Simulation summary

r2SCAN+rVV10 predicts that the (100) face of vanadium tungsten molybdenum germanide (VWMoGe₆) in No. 42 (slab thickness = 7.0 Å) (remark: doubtful: it includes the strain energy of another functional's geometry) has an E_surf of 1.9 J/m2. HSE06 gives the intermetallic Ti₆Ir₅ (010) surface in No. 65 (slab thickness = 19.0 Å) (remark: doubtful: it includes the strain energy of another functional's geometry) an E_surf of 2.0 J/m2. PET-OMat-S (machine-learned potential) gives the intermetallic Ba₂Sr₆Ca (001) surface in No. 12 (slab thickness = 11.9 Å) an E_surf of 0.3 J/m2. AM05 predicts that the (010) surface of Zr5CN4 in Immm (6.9 Å film) (remark: doubtful: it includes the strain energy of another functional's geometry) has an E_surf of 1.6 J/m2. WC predicts that the (100) face of lutetium silver telluride (LuAgTe₂) in No. 113 (slab thickness = 6.9 Å) (remark: doubtful: it includes the strain energy of another functional's geometry) has an E_surf of 0.4 J/m2. HSE06 gives the (001) surface of GaTaO4 in C2/m (19.1 Å film) an E_surf of 0.4 J/m2. MACE-MPA-0 (machine-learned potential) predicts that the intermetallic Ca₄Pt₃ (101̄1) surface in No. 166 (slab thickness = 12.4 Å) has an E_surf of 0.7 J/m2. LDA gives the (0001) face of barium ruthenium nitride (Ba₃RuN₃) in No. 176 (slab thickness = 10.9 Å) (remark: doubtful: it includes the strain energy of another functional's geometry) an E_surf of 0.8 J/m2. PBEsol predicts that the (110) surface of MgHf2Ir3 in P4/mmm (8.9 Å film) has an E_surf of 2.0 J/m2. r²SCAN gives the PtGeSb (010) surface in No. 14 (slab thickness = 6.4 Å) an E_surf of 1.0 J/m2. PBEsol gives the intermetallic La₂AgCu (110) surface in No. 123 (slab thickness = 13.1 Å) an E_surf of 0.9 J/m2. r2SCAN+rVV10 predicts that the (100) face of cobalt nickel indium antimonide (CoNiInSb) in No. 4 (slab thickness = 14.6 Å) has an E_surf of 0.8 J/m2. PET-OMAD-S (machine-learned potential) predicts that the intermetallic LaRuSn (001) surface in No. 12 (slab thickness = 14.9 Å) has an E_surf of 0.7 J/m2. PBEsol gives the (100) surface of SrVCoP2 in I-4m2 (5.7 Å film) an E_surf of 1.6 J/m2. r²SCAN gives the (110) face of yttrium scandium germanide (YScGe₂) in No. 26 (slab thickness = 9.4 Å) an E_surf of 1.3 J/m2. LDA gives the intermetallic V₄Ru₄Ni₅ (100) surface in No. 87 (slab thickness = 9.2 Å) (remark: doubtful: it includes the strain energy of another functional's geometry) an E_surf of 3.5 J/m2.